Calculated properties

With r2SCAN on HSE06 geometries, we obtain for the O vacancy in HfZrO4 (HZO) in Pc (polar orthorhombic phase, Hf and Zr in alternate (001) planes, charge +1, spin 1/2, on the O site with 1 Hf and 2 Zr at a mean 2.11 Å, about C1 symmetry, nucleus: Hf with 6 O at 2.03 to 2.18 Å, 3.92 Å from the atom with the most spin) (remark: the isotropic part lacks core polarization) an isotropic ¹⁷⁷Hf hyperfine coupling a of 88.7 MHz and an axial ¹⁷⁷Hf hyperfine coupling b (A∥ = a + 2b) of 7.16 MHz.